According to r2SCAN meta-GGA, a (01-12)-oriented surface of trigonal Fe5Si (No. 164) has a WF of 4.75 eV.
According to r²SCAN fit to orders, orthorhombic Ba4Y2Fe2O11 (No. 26) (transition: Curie) has a Curie-Weiss temperature from energy mapping of -9 K.
According to r2SCAN meta-GGA, NaAlH4 (I41/a) has a crystal density of 1.33 g/cc, an energy relative to the most stable decomposition products of -13 meV/atom and a cohesive energy of 2.55 eV per atom. As measured, it has a density of 1.251 g/cm³.
According to diffusion Monte Carlo on cohesion (with LDA's fixed nodes, against r²SCAN), orthorhombic KIO2F2 (No. 29) has a DMC correction to E_coh of -0.12 eV per atom.
According to r2SCAN meta-GGA, a (112)-oriented surface of CaBe2Ge2-type BaPt2As2 has a surface formation energy of 0.60 J m⁻².
At the r2SCAN meta-GGA level, monoclinic Rb2Sr3I8 (No. 12) shows an enthalpy of formation of -1.89 eV per atom.
At the DD-r²SCANH with spin-orbit coupling level, orthorhombic BaV2O6 (No. 21) shows a calculated band gap of 5.62 eV.
According to r2SCAN meta-GGA, a (010)-oriented surface of ε-Ag3Sn (No. 59) has a surface formation energy of 0.80 J m⁻².
According to G₀W₀@HSE06 with spin-orbit coupling, tetragonal Ba5Bi2O2 (No. 123) has a signed inversion gap at the G0W0 level (negative when bands are inverted) of 0.65 eV and a G₀W₀ margin of the topological class of 0.65 eV.
According to derived from the RPA on the spins' coupling (on r²SCAN+U's orbitals), triclinic Fe2B2O5 (No. 2) (remark: too small to rank the orders) has a RPA stabilisation of the most favourable antiparallel state with respect to the ferromagnet of 3 meV per magnetic atom.
According to r2SCAN meta-GGA, a (13-1)-oriented surface of monoclinic RbSbO2 (No. 15) has a surface formation energy of 0.26 J m⁻².
According to r2SCAN meta-GGA, triclinic AgPbF6 (No. 2) (remark: the magnetic order is undecided) has a net spin moment of 0.12 μB/atom.
According to evGW0 from r²SCAN, orthorhombic Ga2TiO5 (No. 63) has an evGW0 direct band gap of 5.82 eV.
At the r2SCAN meta-GGA level, the (111) surface of DyAg2Al2 (P4/nmm) shows a WF of 4.01 eV.
At the r²SCAN+U+rVV10 level, triclinic Fe9O10 (No. 2) shows a crystal density of 5.61 g/cc and an energy relative to the most stable decomposition products of 38 meV/atom.
At the r2SCAN meta-GGA level, hexagonal Ta4Fe3 (No. 191) shows a shear modulus μ of 106 GPa and a Young's modulus of 270 GPa.
At the rev-vdW-DF2 level, trigonal Sr2Bi2S5 (No. 164) shows a crystal density of 5.22 g/cc and an energy relative to the most stable decomposition products of 46 meV/atom.
According to r2SCAN meta-GGA, cubic Gd3Cu3Sb4 (No. 220) (remark: the magnetic order is undecided) has a net spin moment of 0.70 μB/atom.
At the r2SCAN meta-GGA level, a (20-23)-oriented surface of hexagonal Nb2Co3Ga (No. 194) shows a surface formation energy of 2.58 J m⁻².
At the r2SCAN meta-GGA level, orthorhombic TbWB4 (No. 55) shows a crystal density of 10.04 g/cc and an energy relative to the most stable decomposition products of -46 meV/atom.
At the DD-RSH-CAM with spin-orbit coupling level, orthorhombic Cs2Li3GaO4 (No. 72) shows a calculated band gap of 7.39 eV.
According to r²SCAN+rVV10, Ba4MgSi2N6 (Fddd) has a K0 of 85 GPa.
At the r2SCAN meta-GGA level, cubic Cs2KAsBr6 (No. 225) shows a net spin moment of 0.00 μB/atom.
According to r2SCAN meta-GGA, orthorhombic MnPd6Zn5 (No. 65) has a crystal density of 10.02 g/cc, an energy relative to the most stable decomposition products of 7 meV/atom, a cohesive energy of 3.51 eV per atom and a N(EF) of 0.20 per eV per atom.